GW (G0W0 from PBE) predicts that SiGe (P21/m) (ε_biax = +2.4% in the (001) plane) has a theoretical minimum direct band gap of 0.831 eV.
HSE06 hybrid DFT predicts that Ga4Al2P3Sb3 (Pmm2) (remark: doubtful: the step to a band edge, which was taken from another method's bands, may not hold here) has a theoretical minimum direct band gap of 0.969 eV.
DFT (PBE) predicts that Sr3Hf2SnO9 (P4/mmm) (+5.4% shear strain between [110] and [001]) has a theoretical minimum direct band gap of 3.069 eV.
DFT-LDA gives W4SSe7 (Cm) (+1.5% uniaxial strain along [100]) a theoretical minimum direct band gap of 1.242 eV.
DFT (PBEsol) gives BaMn2Bi2 (I4/mmm) (remark: doubtful: the gap is so narrow that the bands may be crossed or inverted) a theoretical minimum direct band gap of 0.225 eV.
HSE06 hybrid DFT gives Be2YN2Cl (P-6m2) (at the lattice parameters of Be2ScN2Cl) a theoretical minimum direct band gap of 2.407 eV.
r2SCAN+D3(BJ) predicts that In3GaN4 (Cm) has a theoretical minimum direct band gap of 0.215 eV.
DFT-LDA gives GeTiO3 (Pm-3m) (at 3 GPa) a theoretical minimum direct band gap of 2.110 eV.
HSE06@PBE predicts that CdZnSi2S6 (R3) has a theoretical minimum direct band gap of 2.470 eV.
HSE06@PBE gives Zn4S3Se (P3m1) a theoretical minimum direct band gap of 2.769 eV.
HSE06@PBE gives Rb3TaO8 (I-42m) (under uniaxial strain of +2.4% in the [100] direction) a theoretical minimum direct band gap of 6.048 eV.
rev-vdW-DF2 gives Ga2AsCl (Pmn21) a theoretical minimum direct band gap of 0.808 eV.